Calculated properties

At the r2SCAN level, an O atom (bonded to 2 In and 1 Ga; 3.18 Å from the defect) at interstitial H (charge +1; as a hydroxyl; nearest metals In at 2.4 Å, In at 2.6 Å, Ga at 2.8 Å, In at 2.8 Å and In at 3.0 Å) in a-In-Ga-O (cation ratio In:Ga = 3:1) (remark: not checked against measurements; a learned potential made the glass; includes a lasting rearrangement of the glass; without the cell's charged background, about 0.2 eV higher per unit of positive charge; with the core hole its sign may differ) shows an O 1s binding energy shift without final-state effects, relative to the O average in the defect-free film of 0.56 eV and an initial-state oxygen 1s core-electron binding energy minus that of the same atom without the defect of 0.16 eV.

At the RPBE//rev-vdW-DF2 level, C2H5(ads) → CH3(ads) + CH2(ads) on Rh(100) shows an activation energy from the adsorbed reactant of 1.08 eV.

At the r2SCAN + harmonic transition-state theory level, a Ge dangling bond with three Ge back-bonds in the near-interface region of Ge(001) covered by GeO2 (0.9 Å into the Ge from interface 1, total charge 0, reaction: Ge-Cl + H2O → Ge-OH + HCl) (remark: one path at one site in one model; the products have a lower arrangement; only H's modes are counted, with one too many at the saddle; no tunnelling; not checked against measurements) shows a hydrogen/deuterium rate ratio of the back reaction at 125 °C of 1.4 and a hydrogen/deuterium rate ratio of the back reaction at 400 °C of 1.2.

According to HSE06-D3(BJ)//r2SCAN+rVV10 with a CCSD(T) cluster correction, the reaction GeCl3* + H* → GeCl2* + HCl(g) (elimination from an adsorbed fragment; the group's Cl leaves with the other site's H) at two bonded surface atoms (Si-GeCl3 and Si-H) on Si(110) slab with the remaining surface sites capped by H atoms (slab area 1.25 nm² per cell) (remark: not checked against measurements; the saddle may be that of another motion) has a reaction barrier of 2.66 eV and an E(TS) − E(adsorbed products) of 0.54 eV.

At the HSE06 + transition-state theory with a kT/h prefactor level, a C dangling bond (backed by three C, a C on a Si site of the top layer) near the interface of SiO2 on the polar faces of 4H-SiC (model 4) (0.9 Å into the 4H-SiC from interface 1, the Si face, (0001), of 4H-SiC against SiO2, total charge 0, reaction: C-Cl + H2O → C-OH + HCl) (remark: one path at one site in one model; the bonds that change differ from those named; not checked against measurements) shows a decadic logarithm of the forward rate constant in 1/s, corrected for zero-point energy, at 125 °C of -18.7, a decadic logarithm of the forward rate constant in 1/s, corrected for zero-point energy, at 400 °C of -5.5, a log10 of the ZPE-corrected reverse rate constant in s⁻¹ at 125 °C of -15.8 and a log10 of the ZPE-corrected reverse rate constant in s⁻¹ at 400 °C of -3.9.

According to r2SCAN+rVV10//rev-vdW-DF2, the reaction CH2CCHNH* → CH2CCHN* + H* on Al/Cu-terminated θ-CuAl2(101) (remark: the same calculation in rev-vdW-DF2 missed its lab check) has an activation energy from the adsorbed reactant of 1.98 eV.

At the HSE06 on r2SCAN geometries level, C on P's site at the P core of the 90° Shockley partial in InP (F-43m) (Burgers vector 1/6⟨112⟩, line along ⟨110⟩, glide plane (111), core structure: glide set, with the double-period reconstruction, one defect per 16.7 Å of line) (remark: not checked against measurements) shows a lowest-formation-energy charge state in the dislocation core, E_F at midgap of -1 e and a lowest-formation-energy charge state in the bulk crystal, E_F at midgap of -1 e.

At the harmonic transition-state theory on RPBE//rev-vdW-DF2 level, the reaction Si3H8* → SiH3SiH2SiH2* + H* on Si-terminated tetragonal WSi2(112) precovered with 14.5 Si per nm² (1.24 nm² cell) (remark: the barrier may be far too high, as the path may not begin at the reactant's lowest pose; the search may have missed a lower arrangement of the layer) shows a log10 of the reactive sticking coefficient at 300 °C of -11.2.

At the B2GP-PLYP-D3(BJ)//ωB97X-D3(BJ) level, the gas-phase dissociation ZrCl3(dmae) → ZrCl3 + dmae (dmae: 2-dimethylaminoethoxo) (remark: not checked against measurements) shows a dissociation energy at 0 K of 5.88 eV.

At the HSE06 level, the Ga(In)-O(i) associate in c-In2O3 (charge +1, spin 1/2, on the In site with 6 O at a mean 2.19 Å, about C1 symmetry, nucleus: In with 6 O at 2.09 to 2.23 Å, 3.17 Å from the atom with the most spin) shows an e²Qq/h of ¹¹⁵In of 178 MHz, an EFG asymmetry (V_xx − V_yy)/V_zz of 0.11, a Voronoi spin population of the atom of 0.000 electrons, a site-projected net spin of s character (PAW sphere) of -0.001 electrons, a spin-up minus spin-down p occupation in the atom's PAW sphere of -0.001 electrons and a d-orbital spin population in the atom's PAW sphere of 0.001 electrons.

According to r2SCAN with HSE06 band edges + a polaron self-interaction correction, Y on Si's site in Si2CN4 (Aea2) (remark: less sure for a partly filled d or f shell; the host's gap may be too narrow; this method missed its lab check) has a (0/-1) thermodynamic transition level above the valence band edge of 1.43 eV and a (0/-1) thermodynamic transition level below the conduction band edge of 4.34 eV.

At the r2SCAN with a full core hole level, an O atom (neighbours Ga at 1.86 Å (which has 4 O), In at 2.25 Å (6 O), In at 2.32 Å (6 O)) in amorphous InGaZnO4 (cooled at 270 K/ps) (defect-free, quenched sample 5, rearranged to a lower form, 1 eV broadening, energy scale calibrated to ZnO's measured peak) (remark: such values missed their lab check; a learned potential made the glass) shows an E_onset (O K-edge, σ = 0.25 Mb) of 531.66 eV, an O K-edge XAS intensity-weighted average energy (IWAE, 528–548 eV) of 537.66 eV, an energy of the 1st of 3 peaks in the oxygen K-edge X-ray absorption spectrum of 533.4 eV, an O K-edge NEXAFS peak energy (2nd peak out of 3) of 536.0 eV and an O K-edge absorption peak energy (3rd of 3 peaks) of 539.4 eV.

At the r2SCAN+rVV10 level, the band of the O-H stretch of hydrogen-bonded OH bonded to two Al and Hf (2 modes per cell) at the reacting site before the step O-H* + O-Hf(OH)3* → (O)2Hf(OH)2* + H2O (earlier: HfCl4 binds at O-H and loses Cl as HCl, then H2O replaces the grafted group's Cl with OH, releasing HCl (three times)) on hydroxylated α-Al2O3(0001) with a bridging OH density of 15.3 nm⁻² (supercell cross-section 1.4 nm²) (remark: not checked against measurements) shows an IR band intensity per simulation cell (electric field along the surface normal) of 2.8 km/mol.

At the rev-vdW-DF2 level, Ta(CH3)2Cl2* + NH2* formation from Ta(CH3)2(NH2)Cl2* on the (10-11) plane of ε-TaN with a terminating N layer (remark: this method puts whole depositions too far uphill; a bond is so stretched that an adsorbate may be little more than its pieces) shows an energy of reaction with all species adsorbed separately of -0.69 eV.

According to RPBE, F at the Σ9 (114)[1-10] symmetric tilt grain boundary in fcc Ir (0.8 solute atoms per nm²) (remark: the same calculation in r2SCAN missed its lab check; a lower structure may exist) has a lowest segregation energy E_seg,min with respect to the most stable solute site in bulk Ir (negative if bound) of -1.54 eV.

According to r2SCAN+rVV10, the band of the antisymmetric N-C stretch of CH3 bonded to N (mixed with the rock of CH3 bonded to N; one mode per cell) at the reacting site before the step NMe2* → MeN=CH2* + H* (earlier: NMe2 is adsorbed alone) on bare Ru(0001) surface (supercell cross-section 1.0 nm²) has a ⟨d⟩ of the stretching bonds of 1.464 Å, a bond-projected interatomic force constant in Cartesian coordinates of 18.3 eV/Å² and a contrib. of named motion to band of 62 %.

According to RPBE//r2SCAN+rVV10, the reaction Al(OH)2* + F* + H2O(g) → Al(OH)3* + HF(g) at a top Al atom (originally bonded to 5 F) on 5-coordinate surface site on α-AlF3(01-12) (1.92 nm^2 surface supercell) (remark: not checked against measurements) has a reaction energy of ligand uptake of 0.58 eV.

According to ωB97M-V/SMD//B3LYP-D4, the intermediate in the aqueous cleavage of the Ge-F bond of Ge(OH)3-F by HF2⁻ (3 further explicit waters, etchant at 1 mol/L, associative path; at this point: adduct) has a Ge-F Wiberg bond order (bond to the leaving group) of 0.47, a q_IAO(central Ge) of 1.80 e and an IAO atomic charge on the departing F atom of -0.62 e.

According to HSE06, the Sb_B–H_ad complex in free-standing monolayer h-BN (remark: such values missed their lab check) has a (+1/0) thermodynamic transition level above the valence band edge of 1.60 eV, a Fermi-level position of the +1/0 charge-state transition, with the vacuum level as zero of -4.97 eV, a (0/-1) thermodynamic transition level above the valence band edge of 4.45 eV and a Fermi-level position of the 0/-1 charge-state transition, with the vacuum level as zero of -2.12 eV.

According to r2SCAN+rVV10, an unsupported 6-cation-layer (001) slab cleaved from ferroelectric o-Hf0.5Zr0.5O2 (Pca21) (c as polar axis, alternating Hf and Zr planes, 1×2 cell, positive face terminated by 2 OH⁻ and negative face by 2 H⁺, 2 Sc for Hf with 1 O vacancy per cell of 53 Å², dopants in the outermost cation layer on the negative side) (remark: this method missed its lab check; includes a rearrangement of a face with the dopants in the middle) has an E_seg, energy with the dopants at the segregated site minus that with them at the film center of -0.483 eV per Sc.

At the r2SCAN+rVV10 level, the etch step (*O)3Si(OH) + HF(g) + H2O(g) → (*O)2SiF(OH) + *OH + H2O(g) (HF breaking the Si-O back bond, with H2O as the proton's relay) on a-SiO2 with 2.1 OSiMe3/nm² and 2.1 OH/nm² (initial coordination shell of the reacting Si: 4 O at 1.60, 1.61, 1.62 and 1.65 Å, scissile bond 1.61 Å, supercell area 1.45 nm²) (remark: this method missed its lab check on barriers; a higher saddle may lie on the way; a lower path may exist; one patch of a glass that a learned potential made; one site of one small amorphous model; the product is barely a minimum) shows an E(TS) − E(adsorbed products) of 0.03 eV.

According to LAK on r2SCAN geometries, an O atom (bonded to 4 Zn; 3.65 Å from the defect) at interstitial H (charge +1; as a hydroxyl; nearest metals Zn at 2.4 Å, Zn at 2.5 Å, Zn at 2.5 Å, In at 2.8 Å and Zn at 2.9 Å) in a-In-Zn-O (cation ratio In:Zn = 2:1) (remark: such values missed their lab check; a learned potential made the glass) has an electric quadrupole coupling constant C_Q of the O-17 nucleus of 1.94 MHz.

At the DD-r2SCAN level, the Ba(Hf)-Cu(i) associate in m-HfO2 (energetically preferred configuration in each charge state) (remark: not checked against measurements) shows an algebraically smallest eigenvalue of P_ij, the elastic dipole tensor, in the -1 charge state with E_F at the valence-band edge (positive if the crystal expands) of 20.9 eV, an intermediate principal component of the defect elastic dipole in charge state -1, Fermi energy at the valence-band maximum, positive for a defect that expands the host of 32.3 eV and an elastic dipole tensor, max. principal value (q = -1, E_F at VBM, > 0 for expansion) of 44.4 eV.

According to transition-state theory on r2SCAN+rVV10, the reaction Si-O + HBr → Si-Br + H-O of one molecule with one Si-O bond in amorphous SiO2 with one OH group to six Si (modelled as Si36O75H6) (at one 1.61 Å bond picked as typical, with the attacked Si bonded to 4 O, and the leaving O to 2 Si at an angle of 156° to the bond) (remark: not checked against measurements; the glass is a bond-switching model; may be several orders of magnitude too high; no tunnelling or back reaction) has a log10(k/s⁻¹) at 25 °C, with the molecule already next to the bond of -23.2 and a common logarithm of the rate per bond in s⁻¹ at sorption equilibrium with 1 bar of gas at 25 °C of -29.6.

According to r2SCAN+rVV10, initially clean anatase TiO2(001) after adsorption of 5.5 HCl/nm² (1.28 nm^2 surface supercell) (remark: a rebuilt layer, which a real surface needn't reach; the starting surface has a lower form) has a n_bb,broken per simulation cell of 3.

According to RPBE, a single Pd adatom on the Ni(100) surface (remark: the same calculation in r2SCAN+rVV10 missed its lab check on barriers) has an activation energy for adatom hopping along the easiest direction of 0.635 eV.

At the r2SCAN on HSE06 geometries level, Cr(i) in α-Ge (at the measured lattice, charge +1, spin 5/2, about Td symmetry, nucleus: Ge with 4 Ge at 2.45 Å, 6.19 Å from the atom with the most spin, mean of 12 alike) (remark: the isotropic part lacks core polarization) shows a ⁷³Ge isotropic HF parameter a of -0.63 MHz and an anisotropic ⁷³Ge hyperfine coupling constant b (A∥ = a + 2b) of -0.03 MHz.

At the r2SCAN on HSE06 geometries level, Ti on Zr's site next to Y on Zr's site in monoclinic ZrO2 (P21/c) (charge 0, spin 1/2, about C1 symmetry, nucleus: Zr with 7 O at 2.01 to 2.35 Å, 2.19 Å from the atom with the most spin) (remark: a lower, rearranged state exists; the isotropic part is numerically unsure by about 3 MHz; the isotropic part lacks core polarization; in a test radical the isotropic part was over 25% off the all-electron value) shows a ⁹¹Zr isotropic hyperfine coupling constant of 9.67 MHz.

At the r2SCAN level, a Zn atom (bonded to 4 O; 3.74 Å from the defect) at interstitial H (charge +1; as a hydroxyl; nearest metals Zn at 2.4 Å, Zn at 2.5 Å, Zn at 2.6 Å, Ga at 2.9 Å and Zn at 3.2 Å) in amorphous indium gallium zinc oxide with an atomic ratio of In:Ga:Zn = 2:1:3 (remark: not checked against measurements; a learned potential made the glass; includes a lasting rearrangement of the glass; without the cell's charged background, about 0.2 eV higher per unit of positive charge; with the core hole its sign may differ) shows a Zn 1s binding energy shift without final-state effects, relative to the Zn average in the defect-free film of -0.15 eV and an initial-state zinc 1s core-electron binding energy minus that of the same atom without the defect of -0.32 eV.

At the G0W0@ωB97X-D3(BJ)//ωB97X-D3(BJ) level, gaseous Ir(thd)(CO)2 (name: dicarbonyl(2,2,6,6-tetramethyl-3,5-heptanedionato)iridium) (remark: not checked against measurements) shows a binding energy of occupied level 13, counted from the highest, with levels of like energy grouped of 13.5 eV, a binding energy of occupied level 14, counted from the highest, with levels of like energy grouped of 13.9 eV, a binding energy of occupied level 15, counted from the highest, with levels of like energy grouped of 13.9 eV, a binding energy of occupied level 16, counted from the highest, with levels of like energy grouped of 14.3 eV, a binding energy of occupied level 17, counted from the highest, with levels of like energy grouped of 14.8 eV and a binding energy of occupied level 18, counted from the highest, with levels of like energy grouped of 15.3 eV.

At the r2SCAN-D4/SMD//B3LYP-D4 level, the aqueous cleavage of the Si-O bond of SiF3-OSiH3 (a cluster model of SiO2) by water (4 further explicit waters, in pure water, an alternative to the lowest path found, associative path) (remark: this method missed its lab check) shows a Gibbs free energy barrier at 25 °C (largest rise from the reactants or any preceding minimum) of 30.3 kJ/mol.

According to r2SCAN on HSE06 geometries, F on O's site next to Ti on Hf's site in HfSiO4 (I41/amd) (charge -1, spin 1, about Cs symmetry, nucleus: Si with 4 O at 1.60 to 1.63 Å, 3.51 Å from the atom with the most spin) has a Voronoi spin population of the atom of 0.006 electrons.